DFT results

crystal & symmetry & system & measured & functional & remark & result \\
\hline
Al1 La2 Pd4 Pt2 & C2/m & - & - & GGA-PBEsol & - & density of states N(E) averaged over approximately EF ± 0.2 eV 0.357 states/eV per atom \\
Ba1 Pd1 Zn3 & Pm-3m & - & - & WC & - & density of states N(E) averaged over approximately EF ± 0.2 eV 0.560 states/eV per atom \\
Co2 Li1 Si1 & Fm-3m & with the lattice vectors of Co2FeSi & - & LDA & - & density of states N(E) averaged over approximately EF ± 0.2 eV 0.658 states/eV per atom; mean Fermi speed 3.507 10⁵ m/s; Voigt–Reuss–Hill shear modulus 106.7 GPa; E_Hill 257.1 GPa; elastic stiffness c11 269.1 GPa; elastic stiffness c12 83.35 GPa \\
ordered Fe3Ga0.5In0.5 & P4/mmm & - & - & optB86b-vdW & - & density of states N(E) averaged over approximately EF ± 0.2 eV 0.471 states/eV per atom; degree of spin polarisation around EF -49.04 %; largest on-site spin moment 2.406 Bohr magnetons \\
fluorite-type iron disilicide & - & - & FeSi2 (Cmce): Young's modulus = 205 GPa & r²SCAN & - & density of states N(E) averaged over approximately EF ± 0.2 eV 0.842 states/eV per atom; mean Fermi speed 4.283 10⁵ m/s; Voigt–Reuss–Hill shear modulus 37.54 GPa; E_Hill 105.7 GPa; E − E(Cmce) 216.5 meV per atom; Poisson's ratio from the Hill-averaged bulk and shear moduli 0.408 \\
Fe3 Zn1 & I4/mmm & - & - & vdW-DF-cx & - & density of states N(E) averaged over approximately EF ± 0.2 eV 0.694 states/eV per atom; mean Fermi speed 3.020 10⁵ m/s; degree of spin polarisation around EF -38.21 %; largest on-site spin moment 2.332 Bohr magnetons; E − E(Fm-3m) -10.89 meV per atom \\
O2 Rb1 Sm1 & R-3m & -0.75% uniaxial deformation along [0001] & - & GGA-PBEsol & - & density of states N(E) averaged over approximately EF ± 0.2 eV 1.600 states/eV per atom; mean Fermi speed 0.527 10⁵ m/s; degree of spin polarisation around EF 100 %; largest on-site spin moment 5.033 Bohr magnetons; E_strain 0.435 meV per atom; uniaxial stress (tension positive) -0.864 GPa \\
V5Se2S2 & C2/m & - & - & r²SCAN & - & density of states N(E) averaged over approximately EF ± 0.2 eV 0.646 states/eV per atom \\
Ba2 Cu1 O3 & Immm & ε_biax = +3.6% in the (001) plane, all other strains zero & - & r²SCAN & - & density of states N(E) averaged over approximately EF ± 0.2 eV 0.121 states/eV per atom; E_strain 23.46 meV per atom; mean biaxial stress (tension positive) 5.920 GPa \\
Pt8Ag & I4/mmm & on the lattice of Fe8Ag & - & r²SCAN & - & density of states N(E) averaged over approximately EF ± 0.2 eV 0.622 states/eV per atom \\
Fe1 Mn2 Ni2 Pt1 & P4mm & - & - & GGA-PBEsol & - & density of states N(E) averaged over approximately EF ± 0.2 eV 0.744 states/eV per atom; degree of spin polarisation around EF -42.13 %; largest on-site spin moment 3.468 Bohr magnetons \\
Fe1 Nb1 Ta2 Zr2 & C2/m & - & - & v2-sregTM & doubtful: the average over energy may be far from the value at the Fermi level itself, and can even change the other way & density of states N(E) averaged over approximately EF ± 0.2 eV 0.860 states/eV per atom \\
Ag3 Cu2 Ni1 Sn2 & R3m & under 16 GPa & - & GGA-PBEsol & - & density of states N(E) averaged over approximately EF ± 0.2 eV 0.291 states/eV per atom \\
Ni3 Pt4 W2 & C2/m & -2.4% uniaxial deformation along [100] & - & HSE06 & - & density of states N(E) averaged over approximately EF ± 0.2 eV 0.346 states/eV per atom \\
RuB & P-6m2 & +1.6% uniaxial strain along [11-20], other dimensions held & - & OFR2 & - & density of states N(E) averaged over approximately EF ± 0.2 eV 0.290 states/eV per atom; mean Fermi speed 6.410 10⁵ m/s; E_strain 4.123 meV per atom; uniaxial stress (tension positive) 8.200 GPa \\
C1 In2 W2 & P63/mmc & - & - & r²SCAN & - & density of states N(E) averaged over approximately EF ± 0.2 eV 0.457 states/eV per atom \\
UCuBi2 & P4/nmm & - & - & HISS & not the ground state & density of states N(E) averaged over approximately EF ± 0.2 eV 0.378 states/eV per atom; degree of spin polarisation around EF 35.80 %; largest on-site spin moment 2.146 Bohr magnetons \\
Ag1 Au1 In1 Ni1 & P3m1 & - & - & r2SCAN-L & - & density of states N(E) averaged over approximately EF ± 0.2 eV 0.531 states/eV per atom; mean Fermi speed 5.635 10⁵ m/s \\
Al4 In2 Lu1 Y1 & P4/mmm & - & - & HSE12s & - & density of states N(E) averaged over approximately EF ± 0.2 eV 0.345 states/eV per atom; Voigt–Reuss–Hill shear modulus 53.53 GPa; E_Hill 128.5 GPa; elastic stiffness c11 141.5 GPa; elastic stiffness c12 35.46 GPa; elastic stiffness c13 36.73 GPa \\
Ag1 Co1 Ta2 & Pmm2 & - & - & GGA-PBEsol & - & density of states N(E) averaged over approximately EF ± 0.2 eV 1.025 states/eV per atom; mean Fermi speed 2.621 10⁵ m/s; degree of spin polarisation around EF -1.46 %; largest on-site spin moment 0.146 Bohr magnetons \\
Ag1 Pd8 & I4/mmm & +3.6% (001) biaxial strain & - & LDA & - & density of states N(E) averaged over approximately EF ± 0.2 eV 1.861 states/eV per atom \\
Mo1 Os1 Ta2 & Fm-3m & - & - & BEEF-vdW & - & density of states N(E) averaged over approximately EF ± 0.2 eV 0.263 states/eV per atom; mean Fermi speed 5.017 10⁵ m/s \\
NbZnGa & P63/mmc & - & - & GGA-PBEsol & - & density of states N(E) averaged over approximately EF ± 0.2 eV 0.818 states/eV per atom \\
Au2CdGeS3Te & Cm & - & - & GGA-PBEsol & - & density of states N(E) averaged over approximately EF ± 0.2 eV 0.070 states/eV per atom \\
Fe1 S3 U1 & Cmcm & - & - & r²SCAN & - & density of states N(E) averaged over approximately EF ± 0.2 eV 0.556 states/eV per atom; degree of spin polarisation around EF 70.00 %; largest on-site spin moment 2.072 Bohr magnetons \\
LaMo2SiGeC & P4mm & - & - & vdW-DF2 & - & density of states N(E) averaged over approximately EF ± 0.2 eV 0.547 states/eV per atom \\
Co1 Hf2 & I4/mcm & - & - & r²SCAN & - & density of states N(E) averaged over approximately EF ± 0.2 eV 0.936 states/eV per atom; Voigt–Reuss–Hill shear modulus 36.37 GPa; E_Hill 100.5 GPa; elastic stiffness c11 197.2 GPa; elastic stiffness c12 172.3 GPa; elastic stiffness c13 75.27 GPa \\
HgI & Pm-3m & at 0.5 GPa & - & LDA & - & density of states N(E) averaged over approximately EF ± 0.2 eV 0.328 states/eV per atom; mean Fermi speed 8.714 10⁵ m/s \\
Cu1 Ru1 Sc1 Sn1 & F-43m & - & - & LAK & - & density of states N(E) averaged over approximately EF ± 0.2 eV 0.664 states/eV per atom; mean Fermi speed 4.439 10⁵ m/s \\
ZrSnSe2Te2 & P-3m1 & -3% biaxial strain in the (0001) plane & - & r2SCAN+D3(BJ) & - & density of states N(E) averaged over approximately EF ± 0.2 eV 0.303 states/eV per atom; E_strain 18.90 meV per atom; mean biaxial stress (tension positive) -3.665 GPa \\
zeta′-Au5Sn & - & [0001]–[1-100] shear strain: +3% & - & PBEsol+D3 & - & density of states N(E) averaged over approximately EF ± 0.2 eV 0.281 states/eV per atom \\
Ca1 Ni2 Sb2 & P4/nmm & - & - & r2SCAN-L & - & density of states N(E) averaged over approximately EF ± 0.2 eV 0.556 states/eV per atom \\